Crystal & Case & Theory & Remark & E_rel of the initial state (ref. charge-neutral passivated site alone and free H2) [eV] & Energy at the top of the reaction barrier, taking the isolated uncharged passivated site plus H2 in vacuum as zero [eV] & ΔE of the final state (reference: passivated site alone at q = 0 and free H2) [eV] \\
\hline
O dangling bond (backed by one Si) near the interface of amorphous SiO2 on monolayer MoS2 & 1.1 Å into the amorphous SiO2 from interface 2, total charge 0, reaction: O-H + H′2 → O-H′ + HH′ & RPBE & one path at one site in one model; the same calculation in HSE06 missed its lab check & 0.00 & 3.04 & 0.07 \\